Calculated properties

At the PBEsol+SOC level, CoNi₂Zn (P4/mmm) shows a net spin moment of 0.61 Bohr magnetons per atom.